First-principles data

HSE run on ordered ZnSnSb₀.₅As₁.₅ (C2, no. 5) finished: calculated Eg^dir = 0.51 eV
HSE run on Pb3Ti2O7 (Cmc21) finished: calculated Eg^dir = 3.49 eV